Compound, Case, Theory, Remark, ΔE_mix vs. isostructural 2D SnO and 2D CuO [meV per atom]
Cu3SnO4, sheet, DFT-PBEsol, doubtful: the cell and its end members may not have kept one structure, 10.14